Relaxed structures from a DFT study of interstitial H near the interface of orthorhombic HfO2(100) on amorphous SiO2

They can include metastable forms and reference structures, such as a clean host or a free molecule. Learned potentials proposed many of the starting structures, and made any amorphous part.

A periodic cell (HHf50O174Si37, charge -1), relaxed in r2SCAN:
262
Lattice="11.2608 0 0 0.0512 11.2991 0 0 0 25.829" pbc="T T T"
O 9.63 8.006 0.025
O 11.147 10.254 0.039
O 6.692 1.101 0.125
O 2.858 6.03 0.177
O 4.919 7.657 0.222
O 9.254 1.916 0.272
O 7.223 8.852 0.276
O 4.842 4.152 0.429
O 0.318 6.779 0.351
O 2.44 10.931 0.373
Hf 2.406 1.861 0.928
Hf 9.065 4.131 0.944
Hf 1.078 4.962 0.932
Hf 3.534 9.298 1.065
Hf 11.243 8.604 1.191
Hf 6.797 10.711 1.233
Hf 4.611 5.889 1.286
Hf 10.414 0.638 1.429
Hf 5.876 2.804 1.352
Hf 8.193 7.399 1.415
O 8.746 10.717 1.741
O 4.222 1.603 1.776
O 10.858 3.688 1.83
O 6.55 6.192 1.871
O 1.845 8.437 1.891
O 0.947 1.107 2.447
O 7.674 3.333 2.415
O 2.018 3.415 2.42
O 5.322 10.066 2.387
O 8.86 5.601 2.573
O 4.146 7.9 2.641
O 9.897 7.916 2.563
O 6.466 1.029 2.712
O 3.237 5.584 2.679
O 10.989 10.213 2.672
O 5.297 3.986 3.043
O 0.729 6.108 2.955
O 7.483 8.629 3.008
O 3.017 10.685 3.023
O 9.762 1.631 3.114
Hf 4.594 0.524 3.592
Hf 0.269 2.855 3.602
Hf 7.033 5.109 3.641
Hf 2.415 7.31 3.612
Hf 9.239 9.674 3.713
Hf 7.916 1.823 4.012
Hf 3.422 4.069 4.018
Hf 10.272 6.29 4.014
Hf 5.629 8.572 3.956
Hf 1.26 10.853 3.973
O 3.475 1.967 4.452
O 10.296 4.225 4.511
O 5.796 6.506 4.472
O 1.239 8.759 4.496
O 8.057 11.065 4.519
O 0.503 1.302 5.017
O 9.526 8.091 5.05
O 5.04 10.33 5.01
O 7.269 3.57 5.051
O 2.732 5.819 5.119
O 1.668 3.549 5.21
O 8.434 5.818 5.198
O 3.92 8.064 5.238
O 10.67 10.354 5.249
O 6.145 1.308 5.297
O 4.648 4.256 5.723
O 0.164 6.517 5.731
O 6.909 8.799 5.687
O 2.445 11.052 5.721
O 9.117 2.026 5.758
Hf 2.293 1.807 6.268
Hf 9.069 4.084 6.281
Hf 4.552 6.338 6.269
Hf 0.071 8.614 6.259
Hf 6.82 10.868 6.268
Hf 10.322 0.643 6.604
Hf 8.084 7.41 6.584
Hf 3.634 9.652 6.604
Hf 5.836 2.88 6.652
Hf 1.359 5.125 6.654
O 6.398 6.202 7.098
O 1.911 8.52 7.121
O 8.639 10.788 7.148
O 4.109 1.736 7.174
O 10.895 3.957 7.159
O 0.835 1.14 7.59
O 9.865 7.936 7.627
O 5.393 10.212 7.638
O 7.614 3.431 7.701
O 3.15 5.646 7.68
O 8.751 5.67 7.817
O 4.266 7.949 7.835
O 10.998 10.183 7.805
O 6.5 1.162 7.934
O 1.985 3.384 7.911
O 0.766 6.24 8.345
O 7.498 8.528 8.326
O 9.741 1.737 8.42
O 5.242 3.936 8.417
O 3.065 10.777 8.37
Hf 4.725 0.651 8.941
Hf 0.187 2.882 8.936
Hf 6.927 5.203 8.896
Hf 2.502 7.41 8.868
Hf 9.186 9.711 8.863
Hf 1.218 10.799 9.144
Hf 10.171 6.408 9.173
Hf 7.902 1.921 9.331
Hf 3.418 4.029 9.34
Hf 5.68 8.678 9.279
O 1.202 8.739 9.638
O 5.679 6.58 9.664
O 10.28 4.333 9.816
O 8.196 11.207 9.907
O 3.502 1.95 9.965
O 0.609 1.231 10.112
O 2.72 5.819 10.23
O 9.56 8.148 10.212
O 5.128 10.439 10.232
O 10.654 10.357 10.341
O 7.281 3.707 10.386
O 8.383 5.955 10.377
O 3.868 8.174 10.506
O 6.149 1.461 10.582
O 1.599 3.534 10.604
O 6.964 8.915 10.947
O 4.642 4.294 11.028
O 11.259 6.549 11.007
O 9.106 2.194 11.14
O 2.236 10.823 11.106
Hf 4.447 6.389 11.421
Hf 0.128 8.648 11.423
Hf 2.161 1.569 11.51
Hf 9.016 4.264 11.49
Hf 6.718 10.929 11.631
Hf 9.987 0.426 11.681
Hf 1.226 5.259 11.844
Hf 8.21 7.535 11.83
Hf 5.917 3.051 12.088
O 6.365 6.324 12.133
O 1.823 8.22 12.269
Hf 3.342 9.491 12.289
O 10.819 3.974 12.507
O 8.454 11.032 12.539
O 0.296 1.489 12.634
O 3.003 5.817 12.786
O 3.486 0.988 12.912
O 9.875 8.164 12.858
O 10.98 10.288 12.918
O 8.776 5.79 12.966
O 5.189 10.344 13.044
O 6.101 1.258 13.086
O 4.617 7.712 13.147
O 7.49 3.784 13.204
O 1.902 3.281 13.25
Si 0.281 2.88 13.453
O 4.555 3.406 13.534
O 7.28 8.231 13.526
Si 6.096 7.18 13.558
Si 4.802 0.502 13.743
O 0.816 5.844 13.758
Si 10.32 9.255 14.006
O 2.715 9.863 14.147
Si 7.85 5.126 14.158
Si 2.297 6.132 14.3
Si 3.19 3.509 14.353
O 6.491 5.964 14.597
O 0.33 8.692 14.808
O 10.971 2.715 14.899
O 2.969 4.904 15.109
O 9.184 9.588 15.098
O 2.568 7.451 15.164
Si 1.894 8.931 15.173
O 4.763 0.651 15.363
O 2.883 2.345 15.431
O 8.739 4.96 15.479
O 0.41 0.404 16.006
Si 4.118 1.818 16.331
Si 11.084 1.898 16.317
O 5.105 3.112 16.467
O 9.425 7.341 16.464
Si 9.19 8.936 16.608
Si 9.565 5.727 16.694
O 1.81 9.573 16.672
O 9.575 1.612 16.794
O 11.057 5.192 16.764
Si 0.572 10.525 17.129
O 0.64 2.775 17.343
O 7.518 2.98 17.334
O 10.443 9.68 17.349
O 7.767 9.196 17.391
Si 6.071 3.553 17.691
Si 1.064 4.407 17.657
O 3.693 1.375 17.834
Si 8.636 2.052 18.02
O 6.22 5.134 18.014
O 8.834 5.391 18.108
O 0.827 0.008 18.516
O 7.889 0.729 18.607
Si 7.082 8.829 18.84
Si 7.475 5.716 18.898
O 5.522 2.8 19.015
O 7.42 7.295 19.126
O 5.463 8.936 19.123
H 10.103 3.364 19.244
Si 4.244 1.861 19.302
O 9.386 2.7 19.279
O 0.284 4.416 19.258
O 1.164 6.901 19.702
O 7.751 9.786 19.957
Si 0.276 10.943 19.968
O 9.97 11.14 20.042
Si 8.391 11.267 19.953
O 4.73 0.552 20.101
O 0.581 9.389 20.149
Si 0.966 5.398 20.309
O 3.276 2.631 20.367
O 7.447 5.045 20.367
O 3.086 8.636 20.36
Si 4.687 8.72 20.549
Si 1.54 8.198 20.576
O 2.432 5.015 20.889
O 0.871 0.541 21.134
O 4.974 4.48 21.095
O 7.869 0.795 21.24
O 5.214 7.396 21.321
Si 3.493 3.927 21.352
Si 6.497 4.613 21.591
O 5.038 9.877 21.635
Si 4.649 0.144 21.669
O 0.066 5.531 21.671
O 7.055 3.212 22.147
O 1.124 7.907 22.125
O 3.199 0.383 22.284
Si 7.15 1.632 22.374
Si 1.647 0.689 22.517
O 5.676 1 22.579
O 6.459 5.709 22.802
Si 0.435 6.603 22.818
Si 5.453 6.98 22.865
O 3.397 3.684 22.975
O 1.405 2.163 23.142
O 4.059 6.686 23.627
O 1.199 10.913 23.643
O 8.049 1.461 23.726
O 10.35 6.815 23.688
O 6.173 8.173 23.732
O 1.579 6.16 23.872
Si 2.542 2.873 24.089
Si 2.792 6.942 24.634
O 3.335 1.76 24.938
O 2.622 8.474 25.14
Si 7.884 1.95 25.226
Si 5.861 8.675 25.216
Si 1.131 11.091 25.226
Si 10.133 6.457 25.258
O 1.889 3.593 25.461
O 10.625 4.797 25.496
O 7.399 3.446 25.614
O 5.188 10.105 25.587
O 0.583 1.261 25.757
O 8.59 5.908 25.806

A periodic cell (HHf50O174Si37, net moment 1 μB), relaxed in r2SCAN:
262
Lattice="11.2608 0 0 0.0512 11.2991 0 0 0 25.829" pbc="T T T"
O 9.639 7.982 0
O 11.155 10.232 0.025
O 6.701 1.083 0.133
O 2.867 6.019 0.163
O 4.929 7.645 0.211
O 9.266 1.91 0.294
O 0.334 6.767 0.322
O 7.231 8.846 0.263
O 4.85 4.142 0.418
O 2.442 10.92 0.38
Hf 2.402 1.844 0.939
Hf 9.071 4.118 0.945
Hf 1.085 4.958 0.946
Hf 3.541 9.297 1.079
Hf 11.249 8.584 1.178
Hf 6.803 10.694 1.244
Hf 5.875 2.793 1.347
Hf 4.615 5.877 1.282
Hf 10.423 0.617 1.428
Hf 8.194 7.384 1.397
O 8.754 10.704 1.739
O 4.223 1.592 1.775
O 10.864 3.684 1.832
O 6.554 6.182 1.864
O 1.85 8.42 1.883
O 0.95 1.091 2.443
O 7.672 3.319 2.411
O 2.018 3.396 2.425
O 5.319 10.05 2.389
O 9.894 7.902 2.546
O 8.86 5.588 2.565
O 4.152 7.879 2.636
O 6.465 1.014 2.713
O 3.221 5.566 2.659
O 10.997 10.193 2.664
O 0.723 6.101 2.94
O 5.293 3.983 3.032
O 7.482 8.622 2.993
O 3.019 10.668 3.015
O 9.766 1.616 3.112
Hf 4.596 0.51 3.593
Hf 0.265 2.841 3.603
Hf 7.034 5.095 3.633
Hf 2.417 7.297 3.604
Hf 9.241 9.66 3.702
Hf 7.919 1.809 4.007
Hf 3.421 4.056 4.008
Hf 10.268 6.278 4.005
Hf 5.633 8.556 3.952
Hf 1.262 10.836 3.968
O 3.478 1.956 4.448
O 10.295 4.215 4.507
O 5.797 6.492 4.468
O 1.242 8.744 4.49
O 8.061 11.05 4.516
O 0.505 1.285 5.01
O 7.267 3.557 5.045
O 9.527 8.076 5.039
O 5.043 10.315 5.008
O 2.733 5.804 5.108
O 1.667 3.535 5.206
O 8.431 5.806 5.191
O 3.92 8.049 5.232
O 10.67 10.339 5.24
O 6.146 1.293 5.296
O 4.647 4.242 5.718
O 0.165 6.503 5.722
O 6.911 8.785 5.681
O 2.449 11.038 5.713
O 9.118 2.015 5.753
Hf 0.071 8.598 6.248
Hf 2.294 1.792 6.26
Hf 9.067 4.071 6.273
Hf 4.552 6.322 6.259
Hf 6.822 10.852 6.261
Hf 10.321 0.628 6.592
Hf 5.834 2.866 6.645
Hf 1.357 5.11 6.644
Hf 8.084 7.396 6.575
Hf 3.637 9.637 6.596
O 6.396 6.193 7.096
O 1.911 8.509 7.117
O 8.637 10.776 7.149
O 4.11 1.722 7.171
O 10.894 3.944 7.152
O 0.831 1.126 7.577
O 9.864 7.925 7.62
O 5.395 10.196 7.635
O 7.61 3.419 7.697
O 3.147 5.632 7.675
O 8.749 5.657 7.809
O 4.266 7.935 7.83
O 10.997 10.167 7.793
O 6.501 1.146 7.937
O 1.985 3.368 7.905
O 0.765 6.226 8.339
O 7.498 8.514 8.326
O 9.738 1.724 8.416
O 5.237 3.926 8.415
O 3.068 10.764 8.363
Hf 4.725 0.634 8.932
Hf 0.182 2.868 8.923
Hf 6.922 5.192 8.885
Hf 2.499 7.396 8.854
Hf 9.189 9.698 8.852
Hf 1.218 10.781 9.125
Hf 10.168 6.396 9.159
Hf 7.898 1.913 9.323
Hf 3.413 4.019 9.326
Hf 5.678 8.664 9.271
O 1.205 8.722 9.634
O 5.67 6.564 9.665
O 10.269 4.321 9.803
O 8.22 11.202 9.926
O 3.509 1.942 9.959
O 0.622 1.214 10.088
O 2.715 5.81 10.233
O 9.559 8.136 10.209
O 5.126 10.424 10.232
O 10.661 10.338 10.327
O 7.268 3.696 10.383
O 8.374 5.949 10.367
O 3.865 8.161 10.504
O 6.149 1.445 10.586
O 1.59 3.525 10.594
O 6.961 8.907 10.947
O 4.625 4.279 11.035
O 11.255 6.536 11
O 9.103 2.19 11.135
O 2.246 10.806 11.095
Hf 4.443 6.375 11.415
Hf 0.13 8.633 11.411
Hf 2.167 1.546 11.484
Hf 9.007 4.256 11.465
Hf 6.711 10.919 11.633
Hf 9.958 0.405 11.651
Hf 1.229 5.252 11.826
Hf 8.209 7.53 11.817
Hf 5.893 3.035 12.08
O 6.361 6.324 12.132
O 1.822 8.202 12.272
Hf 3.347 9.471 12.269
O 10.813 3.974 12.485
O 0.287 1.47 12.594
O 8.446 11.021 12.552
O 3.01 5.782 12.804
O 3.477 0.991 12.918
O 9.874 8.154 12.858
O 10.979 10.284 12.902
O 8.765 5.78 12.953
O 5.178 10.34 13.048
O 6.093 1.252 13.094
O 4.606 7.711 13.136
O 1.901 3.266 13.226
O 7.461 3.775 13.195
Si 0.286 2.865 13.388
Si 6.087 7.191 13.547
O 7.28 8.23 13.527
O 4.543 3.403 13.564
Si 4.792 0.498 13.744
O 0.799 5.831 13.752
Si 10.324 9.254 13.988
Si 7.807 5.124 14.115
O 2.727 9.844 14.143
Si 2.281 6.101 14.294
Si 3.162 3.489 14.355
O 6.468 5.97 14.592
O 0.331 8.694 14.805
O 11.01 2.688 14.852
Si 1.905 8.902 15.147
O 9.196 9.602 15.096
O 2.885 4.862 15.151
O 2.562 7.416 15.161
O 4.76 0.665 15.371
O 2.84 2.321 15.438
O 8.7 4.96 15.448
O 0.397 0.289 15.945
Si 11.04 1.757 16.172
Si 4.087 1.814 16.332
O 9.498 7.343 16.399
O 5.021 3.151 16.494
O 9.487 1.551 16.574
Si 9.203 8.934 16.588
Si 9.399 5.758 16.684
O 1.833 9.507 16.669
O 10.797 5.008 17.024
Si 0.598 10.45 17.117
O 7.469 3.085 17.244
O 0.563 2.616 17.296
O 7.778 9.14 17.387
O 10.447 9.653 17.366
Si 6.012 3.588 17.696
O 3.67 1.382 17.846
Si 8.655 2.171 17.808
Si 11.053 3.801 18.09
O 6.072 5.162 18.104
O 8.614 5.565 18.068
O 0.936 11.275 18.472
O 7.994 0.966 18.643
O 9.691 3.095 18.659
Si 7.066 8.904 18.855
O 5.549 2.758 19.003
Si 7.318 5.802 18.964
O 5.452 9.055 19.145
Si 4.248 1.852 19.308
O 0.672 4.311 19.319
O 7.295 7.372 19.263
O 1.267 6.893 19.663
Si 8.414 0.092 19.931
O 7.791 9.93 19.873
Si 0.333 10.935 19.933
O 10.047 11.284 19.985
O 4.724 0.55 20.113
O 0.52 9.354 20.078
Si 1.158 5.427 20.346
O 3.286 2.664 20.352
O 7.462 5.054 20.383
O 3.071 8.732 20.376
Si 1.54 8.225 20.551
Si 4.68 8.783 20.569
O 2.627 5.101 20.903
O 0.989 0.469 21.105
O 7.965 0.886 21.239
O 5.077 4.362 21.162
O 5.176 7.427 21.31
Si 3.568 3.906 21.395
O 0.175 5.51 21.637
Si 4.691 0.182 21.694
H 10.194 2.859 21.698
Si 6.576 4.62 21.659
O 5.068 9.91 21.673
O 1.088 7.919 22.082
O 7.215 3.266 22.241
O 3.261 0.438 22.338
Si 7.234 1.671 22.406
Si 1.691 0.675 22.529
O 5.741 1.071 22.54
O 6.489 5.77 22.801
Si 0.452 6.604 22.807
Si 5.451 7.018 22.858
O 3.391 3.673 22.997
O 1.401 2.152 23.127
O 4.072 6.684 23.619
O 1.231 10.895 23.638
O 10.351 6.761 23.655
O 6.162 8.216 23.715
O 8.094 1.409 23.758
O 1.605 6.185 23.845
Si 2.526 2.856 24.105
Si 2.811 6.948 24.636
O 3.321 1.74 24.939
O 2.637 8.478 25.134
Si 7.901 1.927 25.249
Si 10.14 6.433 25.244
Si 5.86 8.679 25.216
Si 1.141 11.073 25.225
O 1.882 3.582 25.467
O 10.633 4.782 25.496
O 7.408 3.426 25.606
O 5.188 10.104 25.6
O 0.585 1.243 25.748
O 8.593 5.889 25.792

A periodic cell (HHf50O174Si37, net moment 1 μB), relaxed in r2SCAN:
262
Lattice="11.2608 0 0 0.0512 11.2991 0 0 0 25.829" pbc="T T T"
O 11.146 10.225 0.021
O 6.694 1.078 0.135
O 2.892 6.006 0.142
O 4.95 7.638 0.226
O 9.262 1.887 0.278
O 0.368 6.758 0.288
O 7.253 8.848 0.283
O 4.867 4.141 0.405
O 2.436 10.897 0.361
Hf 9.081 4.099 0.937
Hf 2.396 1.828 0.956
Hf 1.107 4.961 0.973
Hf 3.541 9.271 1.053
Hf 11.246 8.566 1.16
Hf 5.872 2.785 1.34
Hf 4.616 5.862 1.292
Hf 6.795 10.692 1.253
Hf 10.415 0.606 1.433
Hf 8.205 7.359 1.377
O 8.745 10.701 1.749
O 4.219 1.592 1.789
O 10.869 3.671 1.838
O 6.563 6.17 1.854
O 1.849 8.407 1.865
O 7.661 3.309 2.406
O 5.308 10.038 2.388
O 0.936 1.076 2.453
O 2.01 3.37 2.45
O 9.888 7.891 2.525
O 3.174 5.549 2.631
O 8.862 5.571 2.559
O 4.145 7.859 2.635
O 6.454 1.004 2.72
O 10.989 10.176 2.66
O 0.705 6.102 2.934
O 5.275 4.004 3.017
O 7.479 8.598 2.994
O 3.005 10.667 3.02
O 9.753 1.609 3.113
Hf 4.58 0.5 3.598
Hf 0.251 2.829 3.612
Hf 7.029 5.089 3.628
Hf 2.408 7.291 3.601
Hf 9.226 9.648 3.695
Hf 5.628 8.545 3.949
Hf 7.906 1.798 4.011
Hf 3.407 4.048 4.006
Hf 10.254 6.27 4.005
Hf 1.248 10.825 3.971
O 3.473 1.951 4.461
O 10.285 4.209 4.514
O 5.784 6.48 4.464
O 1.23 8.732 4.487
O 8.049 11.037 4.518
O 0.49 1.274 5.02
O 7.252 3.547 5.04
O 9.516 8.063 5.031
O 5.031 10.303 5.009
O 2.722 5.795 5.097
O 1.655 3.526 5.217
O 8.417 5.797 5.191
O 3.908 8.04 5.233
O 10.656 10.328 5.243
O 6.136 1.284 5.306
O 4.634 4.235 5.721
O 0.153 6.495 5.723
O 6.898 8.775 5.683
O 2.435 11.031 5.719
O 9.105 2.008 5.756
Hf 0.055 8.589 6.249
Hf 2.276 1.783 6.268
Hf 9.048 4.062 6.277
Hf 4.535 6.313 6.26
Hf 6.804 10.842 6.266
Hf 10.305 0.617 6.597
Hf 1.339 5.101 6.648
Hf 8.066 7.387 6.577
Hf 3.62 9.627 6.599
Hf 5.813 2.857 6.651
O 6.376 6.189 7.1
O 1.893 8.499 7.12
O 4.089 1.718 7.181
O 10.874 3.94 7.16
O 8.619 10.772 7.153
O 0.812 1.12 7.59
O 9.843 7.919 7.619
O 5.373 10.19 7.638
O 7.586 3.414 7.7
O 3.125 5.628 7.675
O 8.728 5.649 7.812
O 4.245 7.928 7.838
O 10.979 10.159 7.798
O 6.475 1.141 7.95
O 1.961 3.364 7.92
O 0.743 6.221 8.344
O 7.476 8.507 8.33
O 9.714 1.721 8.42
O 5.212 3.92 8.424
O 3.045 10.756 8.37
Hf 4.696 0.629 8.942
Hf 0.157 2.861 8.932
Hf 6.896 5.187 8.891
Hf 2.478 7.387 8.861
Hf 9.165 9.693 8.856
Hf 1.195 10.777 9.136
Hf 10.145 6.389 9.163
Hf 7.873 1.906 9.33
Hf 3.39 4.009 9.341
Hf 5.656 8.657 9.277
O 1.185 8.717 9.641
O 5.643 6.556 9.676
O 10.248 4.317 9.812
O 8.194 11.197 9.928
O 3.476 1.932 9.974
O 0.583 1.208 10.109
O 2.689 5.801 10.243
O 9.535 8.128 10.211
O 5.108 10.419 10.234
O 10.634 10.331 10.329
O 7.24 3.691 10.391
O 8.347 5.945 10.368
O 3.841 8.154 10.518
O 6.124 1.441 10.607
O 1.563 3.517 10.618
O 4.601 4.273 11.049
O 11.226 6.527 11.009
O 6.938 8.904 10.953
O 9.08 2.188 11.136
O 2.217 10.803 11.108
Hf 4.412 6.367 11.431
Hf 0.101 8.626 11.414
Hf 2.126 1.548 11.506
Hf 8.98 4.252 11.467
Hf 6.682 10.915 11.645
Hf 9.938 0.407 11.652
Hf 1.194 5.243 11.847
Hf 8.181 7.527 11.82
Hf 5.865 3.031 12.102
O 6.334 6.319 12.143
O 1.788 8.191 12.282
Hf 3.308 9.461 12.281
O 10.771 3.97 12.511
O 0.245 1.473 12.629
O 8.421 11.027 12.553
O 2.972 5.782 12.823
O 3.438 0.996 12.932
O 9.84 8.162 12.865
O 10.964 10.282 12.895
O 8.742 5.78 12.951
O 5.138 10.335 13.048
O 6.052 1.248 13.12
O 7.442 3.772 13.211
O 4.579 7.698 13.16
O 1.842 3.272 13.268
Si 0.225 2.862 13.436
O 7.253 8.229 13.533
O 4.5 3.411 13.572
Si 6.065 7.183 13.56
Si 4.748 0.487 13.756
O 0.76 5.84 13.765
Si 10.292 9.272 13.986
Si 7.8 5.123 14.122
O 2.684 9.842 14.153
Si 2.24 6.111 14.314
Si 3.124 3.496 14.372
O 6.463 5.966 14.605
O 0.283 8.708 14.826
O 10.892 2.691 14.889
O 9.164 9.663 15.08
O 2.846 4.869 15.172
O 2.507 7.428 15.19
Si 1.857 8.919 15.172
O 4.693 0.625 15.386
O 2.8 2.317 15.441
O 8.72 4.975 15.443
O 0.397 0.391 15.994
Si 4.031 1.785 16.34
Si 11.066 1.864 16.277
O 9.363 7.409 16.417
O 4.998 3.099 16.476
Si 9.444 5.818 16.635
Si 9.146 9.016 16.581
O 1.78 9.56 16.682
O 10.978 5.299 16.837
O 9.623 1.638 16.931
Si 0.554 10.518 17.136
O 0.688 2.82 17.244
O 7.437 2.862 17.238
O 7.731 9.258 17.371
O 10.405 9.71 17.359
Si 6.018 3.478 17.667
O 3.594 1.393 17.861
Si 8.51 1.975 18.038
Si 0.117 4.166 17.953
O 6.165 5.051 18.018
O 8.746 5.432 18.047
O 0.809 0.056 18.494
O 7.871 0.604 18.611
Si 7.085 8.877 18.834
Si 7.386 5.726 18.865
O 5.515 2.712 18.996
O 1.202 4.631 19.044
O 7.251 7.3 18.994
O 5.509 9.126 19.217
Si 4.186 1.856 19.323
H 9.593 3.499 19.265
O 9.048 2.698 19.384
O 1.59 7.102 19.706
O 7.934 9.678 19.959
Si 0.323 11.018 19.982
Si 8.436 11.212 19.989
O 4.617 0.544 20.135
O 10.022 11.266 20.096
O 0.617 9.459 20.157
O 7.515 5.117 20.345
Si 1.459 5.606 20.289
O 3.277 2.716 20.385
O 3.185 8.977 20.604
Si 1.678 8.394 20.672
Si 4.804 8.911 20.681
O 2.846 5.216 20.987
O 0.992 0.6 21.112
O 5.203 4.246 21.197
O 7.816 0.708 21.255
O 5.267 7.507 21.349
Si 3.665 3.917 21.445
O 0.336 5.595 21.477
Si 6.695 4.606 21.635
Si 4.7 0.262 21.734
O 5.274 10.038 21.76
O 1.132 7.987 22.148
O 7.425 3.27 22.161
O 3.258 0.399 22.393
Si 7.243 1.685 22.37
Si 1.696 0.718 22.547
O 5.673 1.3 22.506
O 6.565 5.757 22.775
Si 0.519 6.601 22.759
Si 5.529 7.004 22.87
O 3.454 3.682 23.041
O 1.441 2.192 23.163
O 4.144 6.659 23.619
O 10.406 6.672 23.607
O 1.189 10.929 23.627
O 8.062 1.382 23.743
O 1.667 6.15 23.792
O 6.236 8.181 23.752
Si 2.577 2.87 24.142
Si 2.856 6.92 24.607
O 3.35 1.736 24.972
O 2.676 8.452 25.102
Si 7.893 1.911 25.235
Si 10.174 6.4 25.213
Si 5.888 8.666 25.232
Si 1.127 11.074 25.22
O 1.915 3.576 25.508
O 10.66 4.76 25.507
O 7.414 3.414 25.593
O 5.205 10.091 25.596
O 0.583 1.24 25.761
O 8.617 5.864 25.773
O 9.659 7.95 25.788
